First-principles data

According to DFT-r2SCAN, hexagonal Nb2AuAl3 (#194) has a net magnetization of 0.0 Bohr magnetons per atom.

At the DFT-r2SCAN level, AlB2-type scandium diboride shows a net magnetization of 0.0 Bohr magnetons per atom.

According to DFT-r2SCAN, Ca7NbSi2N9 (P-1) has a net magnetization of 0.0 Bohr magnetons per atom.

At the HSEsol level, tetragonal Ag8Al7SnTe16 (#82) shows a net magnetization of 0.0 Bohr magnetons per atom.

At the DFT-r2SCAN level, tetragonal Sc2SnO2 (#139) shows a net magnetization of 0.0 Bohr magnetons per atom.

At the DFT-PBEsol level, tetragonal Zr3Ru4Ga (#123) shows a net magnetization of 0.0 Bohr magnetons per atom.

At the DFT-r2SCAN level, tetragonal MnCoSn4 (#97) shows a net magnetization of 0.0 Bohr magnetons per atom.

According to r2SCAN+rVV10, monoclinic C6H12O (#7) has a net magnetization of 0.0 Bohr magnetons per atom.